Computed values

At the r²SCAN+rVV10 level, the reaction O-H* + ZrBr4 → O-ZrBr3* + HBr (first ligand exchange) on low-cristobalite SiO₂(101) carrying 4.9 single (Q³) SiOH groups per 100 Å² (1.63 nm² supercell) shows a zero-point correction to the activation barrier (from the adsorbed state) of -0.07 eV, a zero-point correction to the transition-state energy (relative to the separated reactants) of -0.05 eV, a zero-point correction to the adsorption energy before reaction of 0.03 eV and a zero-point correction to the reaction energy (from the separated reactants to the separated products) of -0.13 eV.